1. a shorted capacitor of polar (Pca21) Hf0.5Zr0.5O2 (001) on Ti-ended TiN(111) and under Ta-ended TaN(111), 8 cation planes thick, ordered alloy, rock-salt TiN and rock-salt TaN strained to fit the film, abrupt single-domain model, polarization counted from cubic fluorite, polarized away from the top interface, at the interface that the polarization points toward: r²SCAN+rVV10 (remark: not checked against measurements; an electrode reconstructed; the film became distorted at an interface; the film reconstructed here) surface density of contacts between the film's Zr and the electrode's Ti 13.9 per nm², shortest Zr(film)–Ti(electrode) distance 2.88 Å, ⟨d⟩ of Zr(film)–Ti(electrode) contacts 3.37 Å